Calculated properties

At the Boltzmann transport at a constant relaxation time (r2SCAN's bands fitted to HSE06's, with spin-orbit coupling) level, LaSb in P-6m2, No. 187 shows a Seebeck coefficient with 10²⁰ holes per cm³ at 600 K from the bands alone of 75 μV/K, a ratio of the best axis's peak power factor with electrons at 600 K to the worst axis's at that doping of 2.4, a complexity factor with 10²⁰ electrons per cm³ at 600 K of 7.7 and a complexity factor with 10²⁰ holes per cm³ at 600 K of 3.3.